Simulation summary

## InAl2P3 (Imm2), (100) surface, 8.0 Å film
HSE06@PBE results
valence band maximum below the vacuum level: 6.08 eV

## (001)-oriented Ru2 Si1 surface (Pnma), 3.7 Å film
PBEsol results
surface energy γ: 2.78 J/m²

## (110)-oriented Be1 Co2 Si1 surface (Fm-3m), 7.5 Å film
LDA results
work function φ: 5.38 eV

## B1 N1 (Fmm2), freestanding sheet, 1 layer
revPBE results
remark: doubtful: it includes the strain energy of another functional's geometry
heat of formation: -1.16 eV/atom

## Y2InN3 (Pmmm)
MACE-MPA-0 (machine-learned potential) results
bulk modulus: 150 GPa

## (010)-oriented Nb1 W1 surface (Cmmm), 9.0 Å film
r2SCAN+SOC results
surface energy γ: 2.81 J/m²

## (11-20)-oriented Ca2 N1 surface (R-3m), 8.9 Å film
r²SCAN results
nearest-neighbor distance averaged over all atoms: 2.287 Å
geometric slab thickness excluding atomic radii: 7.113 Å
minimum nearest-neighbour distance: 2.202 Å

## (010)-oriented As1 Ga3 P1 Sb1 surface (Imm2), 8.1 Å film
PET-OMAD-S (machine-learned potential) results
surface energy γ: 0.61 J/m²

## (11-20)-oriented Al2 As1 P1 surface (R3m), 6.0 Å film
LDA results
calculated minimum vertical band gap: 0.320 eV

## (0001)-oriented α-quartz SiO2 surface, 7.3 Å film
PBE0@PBE results
conduction band minimum below the vacuum level: 3.80 eV
experimental value: SiO2 (amorphous): electron affinity 0.9 eV (298 K)

## (010)-oriented Al2 Co1 Cu1 surface (Pmc21), 15.3 Å film
vdW-DF-C09 results
D(E) averaged from about 0.2 eV below to about 0.2 eV above E_F: 0.495 states/eV per atom

## (010)-oriented Al5 As4 Ga1 P2 surface (Cm), 12.0 Å film
PBE results
valence band maximum below the vacuum level: 5.31 eV

## Pb2AlNbO6 (Pm)
r²SCAN results
unit-cell parameter a: 3.932 Å
b-axis length: 7.818 Å
lattice parameter c: 4.003 Å

## Ba4In2S5Te2 (P4/mbm), (100) surface, 4.2 Å film
PBE0@PBE results
calculated minimum vertical band gap: 3.313 eV

## Mo1 Ta1 (Cmmm), Nb-on-Ta substitution, 1 in 16
r²SCAN results
remark: doubtful: it includes the strain energy of another functional's geometry
substitution energy: 0.04 eV

## MgLa6In (Cm), neutral La vacancy (site 4 of 6), 24-atom cell
PBE results
avg. 1NN radial relaxation around the defect (+ outward, − inward): -0.056 Å
maximum host-atom displacement: 0.284 Å

## rock-salt HfC (Fm-3m), O-on-C substitution, 1 in 16
PBE results
unit-cell parameter a: 4.643 Å
average distance from the impurity site to the 6 nearest atoms: 2.374 Å
volume change per atom: -0.266 %

## Br1 Co2 P1 (P-6m2), Fe-on-Co substitution, 25% Fe
PW91 results
D(E) averaged from about 0.4 eV below to about 0.4 eV above E_F: 0.868 states/eV per atom
spin polarization near E_F: -22.86 %
total spin moment per cell: 2.122 μB
max. atomic spin moment m_s: 2.248 μB

## Ge1 Sn1 (P21/m)
revPBE results
D(E) averaged from about 0.4 eV below to about 0.4 eV above E_F: 0.087 states/eV per atom

## (100)-oriented As1 Li1 Si1 Zr1 surface (P4/nmm), 7.3 Å film
PBEsol results
surface energy γ: 1.83 J/m²

## (110)-oriented zinc-blende GaN surface (F-43m), 4.8 Å film
PBE0@PBE results
conduction band minimum below the vacuum level: 3.68 eV
experimental value: GaN (P63mc): electron affinity 4.1 eV

## Janus PtSSe (P3m1), sheet, 3 layers
PBE+D3(BJ) results
cleavage energy: 0.75 J/m²

## As1 In2 Sb1 (P-4m2), Ge-on-As substitution, under +2% of biaxial strain in the (001) plane, 25% Ge
SCAN results
calculated HOMO-LUMO gap: 0.000 eV

## (100)-oriented Hf1 O4 W1 surface (Pmn21), 7.6 Å film
LDA results
work function φ: 3.03 eV

## FeCoNi (Imm2)
PBEsol results
heat of formation: 0.01 eV/atom

## Bi4 S1 Se5 (Pm)
PBE0 results
calculated band gap: 1.38 eV

## (100)-oriented Ni3 Sn2 surface (Pnma), 14.1 Å film
LDA results
calculated band gap: 0.00 eV

## Ir5 Ru3 (Amm2), neutral Ru on the Ir site (site 3 of 3), 32-atom cell
r²SCAN results
avg. 1NN radial relaxation around the defect (+ outward, − inward): -0.010 Å
maximum host-atom displacement: 0.013 Å

## Hf3 S4 Se2, freestanding sheet
PBE results
calculated largest gap near E_F: 0.937 eV
calculated HOMO-LUMO gap: 0.937 eV

## GeSiO4 (P-421m), (100) surface, 8.7 Å film
HSE06 results
calculated minimum vertical band gap: 4.684 eV

## (11-20)-oriented 2H-CuAlO2 surface (P63/mmc), 4.3 Å film
optB88-vdW results
conduction band minimum below the vacuum level: 3.62 eV

## (0001)-oriented Ni2 O3 surface (R-3c), 6.6 Å film
PBE results
valence band maximum below the vacuum level: 5.28 eV